Simulation summary

* RbScCrF6 [P4mm]: r²SCAN+U maximum magnetic moment on an individual atom 3.15 μB, saturation magnetic polarisation Js 0.00 T, E(lowest non-FM order) − E(FM) -4 meV per magnetic atom
* Tl2Mn3Se4 [C2/m]: r2SCAN maximum magnetic moment on an individual atom 4.14 μB, saturation magnetic polarisation Js 0.00 T, E(lowest non-FM order) − E(FM) -257 meV per magnetic atom
* LiSc6Mg [P-6m2]: PBE maximum magnetic moment on an individual atom 0.31 μB, saturation magnetic polarisation Js 0.00 T, magnitude of the spin polarization at the Fermi level 0.0 %, E(lowest non-FM order) − E(FM) -1 meV per magnetic atom
* Mn3Mg2CuO8 [Cm]: r2SCAN maximum magnetic moment on an individual atom 3.27 μB, saturation magnetic polarisation Js 0.81 T, E(lowest non-FM order) − E(FM) 2.2 meV per magnetic atom
* YV4P2 [P42/mnm]: r2SCAN (remark: the magnetic order is undecided) maximum magnetic moment on an individual atom 0.32 μB, saturation magnetic polarisation Js 0.00 T, magnitude of the spin polarization at the Fermi level 0.0 %, E(lowest non-FM order) − E(FM) -0.1 meV per magnetic atom
* BiBe2Ni4Mn3 [P4/nmm]: r²SCAN+rVV10 maximum magnetic moment on an individual atom 3.61 μB, saturation magnetic polarisation Js 0.00 T, magnitude of the spin polarization at the Fermi level 0.0 %, E(lowest non-FM order) − E(FM) -174.9 meV per magnetic atom
* In4MnCdS8 [R3m]: r²SCAN+rVV10 maximum magnetic moment on an individual atom 4.32 μB, saturation magnetic polarisation Js 0.00 T, E(lowest non-FM order) − E(FM) -13 meV per magnetic atom
* VSeCl [I41md]: r2SCAN maximum magnetic moment on an individual atom 1.86 μB, saturation magnetic polarisation Js 0.35 T, E(lowest non-FM order) − E(FM) 11 meV per magnetic atom
* CuK6Si2O8 [P-1]: r2SCAN maximum magnetic moment on an individual atom 0.61 μB, saturation magnetic polarisation Js 0.00 T, E(lowest non-FM order) − E(FM) -2 meV per magnetic atom
* Ag2Cs5F8 [C2/m]: PBE maximum magnetic moment on an individual atom 0.50 μB, saturation magnetic polarisation Js 0.03 T, E(lowest non-FM order) − E(FM) 0.0 meV per magnetic atom
* CuAg3F6 [R-3]: r²SCAN+rVV10 maximum magnetic moment on an individual atom 1.07 μB, saturation magnetic polarisation Js 0.00 T, E(lowest non-FM order) − E(FM) -19.9 meV per magnetic atom
* Na3Cr5O8 [R-3m]: r²SCAN+U (remark: the magnetic order is undecided) maximum magnetic moment on an individual atom 2.98 μB, saturation magnetic polarisation Js 0.00 T, magnitude of the spin polarization at the Fermi level 0.0 %
* ordered Ba0.5Sr0.5MnP2 [Amm2]: r2SCAN maximum magnetic moment on an individual atom 3.75 μB, saturation magnetic polarisation Js 0.00 T, magnitude of the spin polarization at the Fermi level 0.0 %, E(lowest non-FM order) − E(FM) -496 meV per magnetic atom
* NiCrO(PO4) [C2/c]: r²SCAN+U (remark: the magnetic order is undecided) maximum magnetic moment on an individual atom 2.45 μB, saturation magnetic polarisation Js 0.14 T, E(lowest non-FM order) − E(FM) -17 meV per magnetic atom
* Ni3VMg2Sb3 [I-4m2]: PBE maximum magnetic moment on an individual atom 1.09 μB, saturation magnetic polarisation Js 0.00 T, magnitude of the spin polarization at the Fermi level 0.0 %, E(lowest non-FM order) − E(FM) -32 meV per magnetic atom
* CoNiK2Cl6 [P21/m]: r²SCAN+U+rVV10 (remark: the magnetic order is undecided) maximum magnetic moment on an individual atom 2.66 μB, saturation magnetic polarisation Js 0.05 T, E(lowest non-FM order) − E(FM) -1 meV per magnetic atom
* OsMn2Rb3H9 [R-3m]: HSE06+D3 maximum magnetic moment on an individual atom 3.83 μB, saturation magnetic polarisation Js 0.00 T, E(lowest non-FM order) − E(FM) -10 meV per magnetic atom
* Sm4Ni4O11 [P-1]: r²SCAN+U (remark: 4f moments left out) maximum magnetic moment on an individual atom 1.50 μB, saturation magnetic polarisation Js 0.21 T, E(lowest non-FM order) − E(FM) 21 meV per magnetic atom
* CoMn2O5(OH) [Pmn21]: r²SCAN+U maximum magnetic moment on an individual atom 2.52 μB, saturation magnetic polarisation Js 0.00 T, E(lowest non-FM order) − E(FM) -2 meV per magnetic atom
* Ni3CaO6 [C2/m]: r²SCAN+rVV10 maximum magnetic moment on an individual atom 1.59 μB, saturation magnetic polarisation Js 0.00 T, E(lowest non-FM order) − E(FM) -8 meV per magnetic atom
* RhCeSi2 [Cmcm]: r2SCAN maximum magnetic moment on an individual atom 0.76 μB, magnitude of the spin polarization at the Fermi level 54 %
* SnCoK2O4 [I-4]: r²SCAN+U maximum magnetic moment on an individual atom 2.50 μB, saturation magnetic polarisation Js 0.27 T, E(lowest non-FM order) − E(FM) 1 meV per magnetic atom
* ReWO4 [P21]: r2SCAN maximum magnetic moment on an individual atom 0.36 μB, saturation magnetic polarisation Js 0.00 T, magnitude of the spin polarization at the Fermi level 0.0 %, E(lowest non-FM order) − E(FM) -24 meV per magnetic atom
* Mn3KO6 [P21/c]: r²SCAN+U maximum magnetic moment on an individual atom 3.24 μB, saturation magnetic polarisation Js 0.25 T, E(lowest non-FM order) − E(FM) -2 meV per magnetic atom